DFT results

pristine Ru(0001), reaction Ru(EtCp)2 → C14H17Ru* + H* (by C-H scission; Ru(EtCp)2 = bis(ethylcyclopentadienyl)ruthenium) at a full inhibitor layer of 1-octanethiol (bound by OctSH → C8H17S* + ½ H2; 5.7 per nm²), less one molecule per cell,, A = 1.57 nm² per cell by optB88-vdW//r²SCAN+rVV10 (remark: not checked against measurements; an unconfirmed saddle; the reference layer relaxed to a lower form) → ETS relative to the separated reactants 1.18 eV, activation energy from the adsorbed state 1.92 eV, ETS(inhibited) − ETS(uninhibited), each at its best site 2.85 eV
chlorinated monoclinic HfO2(-111), with 2.3 terminal Cl and 6.9 bridging Cl per nm², reaction Mo(PhEt)2 → Mo(PhEt)* + PhEt (Mo(PhEt)2 = bis(ethylbenzene)molybdenum), 1.31 nm² cell by rev-vdW-DF2//r²SCAN+rVV10 (remark: r2SCAN+rVV10 missed its lab check on barriers; a lower path may exist; a spin crossing wasn't calculated; includes the strain of a crowded layer; the saddle may be that of another motion) → ETS relative to the separated reactants 0.86 eV
pristine Cu(100), reaction Ru(EtCp)2 → Ru(EtCp)* + EtCp* (Ru(EtCp)2 = bis(ethylcyclopentadienyl)ruthenium), A = 1.01 nm² per cell by rev-vdW-DF2//r²SCAN+rVV10 (remark: r2SCAN+rVV10 missed its lab check on barriers) → ETS relative to the separated reactants 1.04 eV
bare TiN(100), reaction Co(CO)3(NO) → Co(CO)3* + NO*, 1.16 nm² cell by r²SCAN+rVV10 (remark: this method missed its lab check on barriers; the saddle may be that of another motion) → ETS relative to the separated reactants -1.32 eV